First-principles data

## bixbyite In2O3 (Ia-3), Ca on In's site, C2-symmetric In site, charge +1, no free-carrier scattering, 1e20 defects/cm³
r²SCAN + T-matrix and Boltzmann transport results
remark: this method missed its lab check on dopants that give free carriers; the defect's scattering is probably a little low
lattice thermal conductivity at 300 K (with only the defect's force-constant change): 10.9 W/(m K)

## elementary step SiHI3* → SiHI2* + I* on the Si-terminated (210) surface of HfSi (cell with b < c < a)
r²SCAN+rVV10//rev-vdW-DF2 results
remark: not checked against measurements; an adsorbate has partly split
reaction energy (each species adsorbed separately): -0.88 eV

## SiH2I2 adsorbed on Co/Si-terminated CoSi(100) precovered with 13.7 Si per nm², 1.17 nm² cell
optB88-vdW//rev-vdW-DF2 results
remark: the same calculation in rev-vdW-DF2 missed its lab check on clean surfaces; an adsorbate has partly split; an adsorbed state may be short-lived; it may split as it lands; it binds differently on the clean surface
change in adsorption energy from the clean surface (positive if weaker): 1.68 eV

## Hf (P63/mmc), in tension along [10-10], other stresses relaxed
RPBE results
remark: past the first instability in r2SCAN
true tensile stress (at 22.5% tensile strain): 11.9 GPa
true tensile stress (at 25% tensile strain): 11.6 GPa

## solid Cr(C14H16)(CO)3 (C14H16 has SMILES C=C(C)CC1=C(C)Cc2ccccc21), molecular crystal, space group P21/c, 4 formula units per primitive cell
rev-vdW-DF2 results
mean Cr-C bond length: 2.099 Å
shortest intermolecular O-H contact: 2.32 Å
shortest intermolecular C-H contact: 2.81 Å
shortest intermolecular C-C contact: 3.42 Å

## hydroxylated monoclinic ZrO2(-111) surface bearing 2.3 terminal OH, 2.3 bridging OH and 2.3 H2O per nm², reaction O-H* + Si2Cl6 → O-Si(SiCl3)Cl2* + HCl (first ligand exchange; SiCl3 = trichlorosilyl), 1.33 nm² surface cell
r²SCAN+rVV10 results
remark: other bonds change too; the saddle covers only a later part of the step
change in the cell's outward dipole (at the transition state, from the surface before the step): -0.11 e Å
Hirshfeld charge of the reacting O atom (at the transition state): -0.34 e
Hirshfeld charge of the reacting H atom (at the transition state): 0.08 e
Hirshfeld charge of the reacting Si atom (at the transition state): 0.32 e
Hirshfeld charge of the reacting Cl atom (at the transition state): -0.04 e

## CTa (Fm-3m, cubic), beryllium interstitial defect (Be_i)
r2SCAN results
Bader charge of Be: 1.57 e
magnetic moment of Be: 0 μB
relaxation volume: 8.3 Å³
shortest Be-C distance: 1.83 Å
shortest Be-Ta distance: 2.22 Å

## Ca-Si co-doped wurtzite AlN with 16.7% Ca and 16.7% Si on the cation sites, biaxially strained (+3%) (0001) film, single Al32Ca8Si8N48 SQS, coherent polarization reversal through the layered hexagonal phase
HSE06 on r²SCAN+rVV10 geometries results
theoretical band gap (at the transition state): 3.59 eV

## cubic Y2O3 (Ia-3), La migration by the interstitial mechanism, path: the lowest for long-range travel, charge +3
r2SCAN results
remark: not checked against measurements
lowest principal value of the saddle's elastic dipole less the ground state's orientation average (positive if it expands the crystal): 0.0 eV
middle principal value of the saddle's elastic dipole less the ground state's orientation average (positive if it expands the crystal): 7.9 eV
highest principal value of the saddle's elastic dipole less the ground state's orientation average (positive if it expands the crystal): 11.8 eV

## SnS-type PbSnSSe monolayer with Sn and Se on top and Pb and S on the bottom, polar initial guess, then relaxed
PBEsol results
remark: not checked against measurements; it has no polar well
lattice constant along the armchair axis: 4.204 Å
lattice constant along the zigzag axis: 4.204 Å
thickness between its outer atomic planes: 2.76 Å
polar displacement of the metals along the armchair axis: 0.000 Å
electrostatic potential step (vacuum above minus below): -0.638 V

## aqueous-phase reaction of OH⁻ with SiH(SiH3)2-SiH3 (Si cluster model) that breaks the Si-Si bond, associative attack at 1 molar etchant, with 4 more water molecules included explicitly
LC-ωPBE-D3(BJ)/SMD//B3LYP-D4 results
remark: this method missed its lab check; the change with temperature is unreliable
log10 of the Eyring rate per bond in s⁻¹ (80 °C, 1 mol/L of etchant): 0.3

## gaseous Ti(NH2)3, name: triamidotitanium
binary-encounter-Bethe (BEB) theory on Hartree-Fock orbitals with an ωB97M-V threshold results
remark: not checked against measurements
peak total electron-impact ionization cross section: 11.7 Å²